Simulation summary

## ordered In0.5Al0.5P0.5Sb0.5 (R3m), neutral missing In atom (v_In), 28-atom cell
r2SCAN+rVV10 results
remark: doubtful: the moment doesn't fit the electron count, so bands are partly filled on this k-mesh
net spin magnetic moment per cell: 1.75 μB
maximum atom-resolved spin moment: 0.267 μB

## rutile TiO2 (P42/mnm), (110) surface, 12.9 Å film
DFT-LDA results
theoretical min. direct gap: 2.071 eV
experiment: bulk TiO2 (rutile, P42/mnm): smallest direct gap = 3.2 eV